Task: estimate the r2SCAN+rVV10 result for the etch step (*Ge)3GeF + HCl(g) → (*Ge)2GeClF + *GeH (HCl breaking the Ge-Ge back bond) on Ge(111), with one F on each top Ge atom (1.25 nm² cell).
Answer: zero-point correction to the activation barrier from the adsorbed state -0.09 eV, zero-point contribution to the energy of the transition state above the separated reactants -0.05 eV, zero-point vibrational energy correction to the adsorption energy before reaction 0.04 eV and ΔZPE of reaction (separated reactants → product) 0.05 eV

Task: estimate the r2SCAN+rVV10 result for the ligand transfer F* + AlH(CH3)2 → H* + AlF(CH3)2, which hands H to a top Si atom (originally bonded to 3 O and 1 F) on amorphous SiO₂ with 4.1 F/nm² (1.45 nm² supercell) (remark: one patch of a glass that a learned potential made; the surface is metastable, as it has a lower form).
Answer: zero-point correction to the activation barrier from the adsorbed state 0.05 eV, zero-point contribution to the energy of the transition state above the separated reactants 0.10 eV, zero-point vibrational energy correction to the adsorption energy before reaction 0.05 eV and zero-point energy correction to the reaction energy, from separated reactants to separated products 0.05 eV